First-principles data

Cr3C2N (P-62m), -1.6% biaxial strain in the (0001) plane / PET-MAD-S 1.6 (machine-learned potential) / E(ε) − E(0): 6.962 meV per atom / avg. in-plane stress (+ = tension): -8.913 GPa
Li2TaNbO6 (#146), (11-20) biaxial strain, ε = +1.5% / PBE / E(ε) − E(0): 3.250 meV per atom / avg. in-plane stress (+ = tension): 3.447 GPa
Pt4Pd3NiSi8 (#6), +3% biaxial strain in (001), no Poisson relaxation / MACE-MPA-0 (machine-learned potential) / E(ε) − E(0): 27.18 meV per atom / avg. in-plane stress (+ = tension): 8.957 GPa
Rb2NiTe2 (#71), +2% uniaxial deformation along [010] / MACE-MPA-0 (machine-learned potential) / E(ε) − E(0): 1.081 meV per atom / stress along the uniaxial loading direction (positive for tension): 0.502 GPa